Computed values

Task: estimate the rVV10 result for Nb on the In site (site 2 of 2) in gamma-InSe in No. 160 (1 out of 14).
Answer: total magnetization of the cell 2 Bohr magnetons and maximum local spin moment 1.180 Bohr magnetons

Task: estimate the GGA-PBEsol result for Br substituting for O in rutile TiO2 in P42/mnm (12.5% Br) (remark: doubtful).
Answer: total magnetization of the cell 0.175 Bohr magnetons and maximum local spin moment 0.054 Bohr magnetons